DFT results

According to r²SCAN with independent particles and HSE06's gap, GaAsHCl (#156) has a polarization anisotropy of the absorption onset of 2.51 eV, a high-frequency dielectric constant ε_∞ in the independent-particle approximation of 5.27, a maximum theoretical power conversion efficiency (PCE) of a solar absorber layer 500 nm thick of 17.7 % and an absorption coefficient at 589 nm of 0.00 per μm.
At the r²SCAN+U level, Y2CrTaO7 (#74) shows a formation enthalpy of -3.42 eV per atom.
At the r2SCAN meta-GGA level, Zr2NbAl (110) (#63) shows a surface formation energy of 1.79 J/m2.
According to r²SCAN+U, Ti3O4 (#62) has a magnetic moment of 0.00 μ_B/atom.
At the r2SCAN meta-GGA level, BaSrGaTaO6 (110) (#216) shows a surface formation energy of 1.32 J/m2.
At the r2SCAN meta-GGA level, YSbO4 (#88) shows a magnetic moment of 0.00 μ_B/atom.
According to r²SCAN+rVV10, KIn2Sb2 (01-15) (#166) has a vacuum work function of 3.74 eV.
According to r²SCAN+rVV10, Cs2HgGeTe4 (Fddd) has a magnetic moment of 0.00 μ_B/atom.
According to HSE06 hybrid DFT, GaAl3As4 (#160) has a calculated smallest direct band-gap energy E_g,dir of 2.07 eV. Experiment gives Ga0.25Al0.75As (alloy, F-43m) a smallest direct gap of 2.42 eV (300 K, Schottky barrier photoresponse).
According to r2SCAN meta-GGA, Mo2BC (#63) has a formation enthalpy of -0.28 eV per atom.
According to r2SCAN meta-GGA, BeW6O12 (P1) has a volume per atom of 13.0 Å³ per atom.
According to r2SCAN meta-GGA, MgGa2SnN4 (#121) has a modulus of rigidity of 84 GPa and a modulus of elasticity in tension of 215 GPa.
According to r²SCAN+U, Cs5NiO4 (#61) has a mass per unit volume of 4.74 g/cc and a formation energy with respect to competing phases of 40 meV per atom.
At the r2SCAN meta-GGA level, DyCuSi (P63/mmc) shows a modulus of rigidity of 63 GPa and a modulus of elasticity in tension of 157 GPa.
At the HSE06 hybrid DFT level, CuGaGeSiAs2P2 (#1) shows a calculated smallest direct band-gap energy E_g,dir of 1.31 eV, a calculated band gap with SOC of 1.08 eV, a mass per unit volume of 4.56 g/cc and a formation energy with respect to competing phases of 14 meV per atom.
According to r²SCAN+U, Ba2UO5 (#62) has a modulus of rigidity of 36 GPa and a modulus of elasticity in tension of 93 GPa.